- Ta₂NiAl₃ (P6₃/mmc): SevenNet-l3i5 (machine-learned potential) (remark: without LO-TO splitting) highest phonon wavenumber at q = 0 (without LO–TO splitting) 611 cm^-1
- Cd3Mg3S2Se4 (P-3m1): PET-OMat-S (machine-learned potential) lowest q = 0 optical phonon frequency ν_opt (minus sign if imaginary) 41.36 cm^-1
- In₃GaSe₃S (Cm), at a pressure of 2 GPa: r²SCAN+rVV10 computed band gap Eg 0.97 eV
- ordered Hf₀.₂Ti₀.₈Se₂ (P3̄m1), at the lattice parameters of HfZr₄Se₁₀: r²SCAN+rVV10 average nearest-neighbor distance 2.624 Å, mean distance d_avg of the 6 nearest atoms from the Ti site 2.610 Å
- Cd3Hg2Se3Te2 (Cm): r²SCAN volume 31.4 Å^3/atom
- RuPd₅ (P6̄2m), ε_[112̄0] = +3%, uniaxial: GGA-PBEsol volume 14.5 Å^3/atom
- Y₂Rh₆BC (Fm3̄m): MS1 volume 14.4 Å^3/atom
- Ga₅N₄P (Imm2): HSE electron effective mass m* 0.17 m0